{"compound": "Pd3Pt2Zn2", "system": "slab model of the (100) surface, about 13 Å thick (on the ordered crystal's own axes), with Ni for the outermost Pd", "method": "GGA-PBEsol", "spin polarisation near the Fermi level [%]": -30.61, "largest spin moment on one atom [μB]": 0.630}
{"compound": "rhombohedral CoNi3Pd (11-20) surface", "space_group": "R3m, #160", "system": "3.8 Å film", "method": "GGA-PBEsol", "remark": "doubtful", "spin polarisation near the Fermi level [%]": -74.41}